Crystal & System & Functional & Remark & Transition level above valence band of Ge (+1/0) [eV] & Transition level above valence band of Ge (0/-1) [eV] \\
\hline
near-interfacial oxygen vacancy in the GeO$_2$/Ge(001) system & d = 4.8 Å from interface 1 into a-GeO$_2$, local coordination 2 × Ge & r²SCAN & one site in one model; one charge is only metastable; the same calculation in HSE06 missed its lab check & -0.63 & 0.94 \\